Ag2O3 (Fdd2) by r²SCAN => magnetic moment per atom 0.0 Bohr magnetons per atom
LiPrOSe (P4/nmm) by GGA-PBE (remark: 4f moments left out) => magnetic moment per atom 0.0 Bohr magnetons per atom
K2LiVSe4 (Fddd) by GGA-PBE => magnetic moment per atom 0.0 Bohr magnetons per atom
BeB3O5F (P1) by GGA-PBE => magnetic moment per atom 0.0 Bohr magnetons per atom
Mn2Fe7Pt3Si8 (P4/mmm) by GGA-PBE => magnetic moment per atom 0.0 Bohr magnetons per atom
CuCoF6 (C2/m) by r²SCAN+U => magnetic moment per atom 0.0 Bohr magnetons per atom
AlWO4 (C2/m) by GGA-PBE => magnetic moment per atom 0.0 Bohr magnetons per atom
Li4ZrTiN4 (P2) by HSE06 => magnetic moment per atom 0.0 Bohr magnetons per atom
LaMg2FeNi8 (R-3m) by r²SCAN => magnetic moment per atom 0.5 Bohr magnetons per atom
AgGaSeS (I212121) by GGA-PBE => magnetic moment per atom 0.0 Bohr magnetons per atom
AgSbBr6 (R-3) by HSEsol => magnetic moment per atom 0.0 Bohr magnetons per atom
Nb2Te2ICl5 (P2) by r²SCAN+D4 => magnetic moment per atom 0.0 Bohr magnetons per atom
CuAl2-type Cr2B by r²SCAN => magnetic moment per atom 0.0 Bohr magnetons per atom
Mg2GeTeBr4 (R-3m) by r²SCAN+rVV10 => magnetic moment per atom 0.0 Bohr magnetons per atom
fluorite EuF2 by GGA-PBE => magnetic moment per atom 2.3 Bohr magnetons per atom
MoGeSi (P4/nmm) by r²SCAN => magnetic moment per atom 0.0 Bohr magnetons per atom
OsO2F (P21/c) by r²SCAN+rVV10 => magnetic moment per atom 0.0 Bohr magnetons per atom
PbVO3 (P4mm) by r²SCAN+rVV10 => magnetic moment per atom 0.0 Bohr magnetons per atom
LuScCd (P63/mmc) by r²SCAN => magnetic moment per atom 0.0 Bohr magnetons per atom
NaLi2MgF5 (Cmcm) by r²SCAN => magnetic moment per atom 0.0 Bohr magnetons per atom
Tm3Pd4Ge4 (Immm) by r²SCAN (remark: 4f moments left out) => magnetic moment per atom 0.0 Bohr magnetons per atom
LaCo3B2 (Cmcm) by r²SCAN => magnetic moment per atom 0.4 Bohr magnetons per atom
CrB2O3F2 (Cm) by r²SCAN+rVV10 => magnetic moment per atom 0.0 Bohr magnetons per atom
CsKMgPb (P4/nmm) by r²SCAN => magnetic moment per atom 0.0 Bohr magnetons per atom
TlCrF4 (P4/mmm) by r²SCAN => magnetic moment per atom 0.0 Bohr magnetons per atom
Cs5HoTe4 (I41/amd) by GGA-PBE (remark: 4f moments left out) => magnetic moment per atom 0.0 Bohr magnetons per atom
V(BF4)F (I-4) by r²SCAN+U => magnetic moment per atom 0.0 Bohr magnetons per atom
CdMn3O6 (R3) by r²SCAN+U (remark: the magnetic order is undecided) => magnetic moment per atom 1.1 Bohr magnetons per atom
FrSrSb (P4/nmm) by r²SCAN+rVV10 => magnetic moment per atom 0.0 Bohr magnetons per atom
TlZnScTe3 (R3m) by r²SCAN+rVV10 => magnetic moment per atom 0.0 Bohr magnetons per atom
TlAlTe2 (P21/c) by r²SCAN+rVV10 => magnetic moment per atom 0.0 Bohr magnetons per atom
MnRhSn (P63/mmc) by r²SCAN => magnetic moment per atom 1.4 Bohr magnetons per atom